{"compound": "MoSi2 (molybdenum disilicide)", "space_group": "I4/mmm", "system": "Cl in an interstitial position (Cl(i)), under 1 bar each of HCl and H2, if no compound forms", "method": "r2SCAN+rVV10 on rescaled r2SCAN geometries", "remark": "not checked against measurements", "base-10 logarithm of the solid solubility of chlorine at 100 °C in atoms per matrix atom": -128.1, "base-10 logarithm of the solid solubility of chlorine at 400 °C in atoms per matrix atom": -73.1, "base-10 logarithm of the solid solubility of chlorine at 800 °C in atoms per matrix atom": -47.4}
{"compound": "PtAl2 (platinum dialuminide)", "space_group": "Fm-3m", "system": "Cl in an interstitial position (Cl(i)), Cl takes a site of Pt and pushes that atom out, under 1 bar of Cl2, if no compound forms", "method": "PBEsol on rescaled r2SCAN geometries", "remark": "not checked against measurements; the lowest interstitial has a host atom off its site, which may take a high barrier to reach; in the undisturbed crystal it would dissolve less, bind to vacancies much more strongly and perhaps move faster", "base-10 logarithm of the solid solubility of chlorine at 100 °C in atoms per matrix atom": -7.5, "base-10 logarithm of the solid solubility of chlorine at 400 °C in atoms per matrix atom": -5.6, "base-10 logarithm of the solid solubility of chlorine at 800 °C in atoms per matrix atom": -4.7}
{"compound": "V2AlC (vanadium aluminum carbide)", "space_group": "P63/mmc", "system": "Cl in an interstitial position (Cl(i)), under 1 bar each of HCl and H2, if no compound forms", "method": "PBEsol on rescaled r2SCAN geometries", "remark": "not checked against measurements", "base-10 logarithm of the solid solubility of chlorine at 100 °C in atoms per matrix atom": -59.0, "base-10 logarithm of the solid solubility of chlorine at 400 °C in atoms per matrix atom": -35.4, "base-10 logarithm of the solid solubility of chlorine at 800 °C in atoms per matrix atom": -24.3}
{"compound": "Au", "space_group": "Fm-3m", "system": "Cl trapped at a vacancy, vacancies in equilibrium, under 1 bar each of HCl and H2, if no compound forms", "method": "r2SCAN+rVV10 on rescaled r2SCAN geometries", "remark": "not checked against measurements", "base-10 logarithm of the solid solubility of chlorine at 100 °C in atoms per matrix atom": -28.9, "base-10 logarithm of the solid solubility of chlorine at 400 °C in atoms per matrix atom": -17.9, "base-10 logarithm of the solid solubility of chlorine at 800 °C in atoms per matrix atom": -12.7}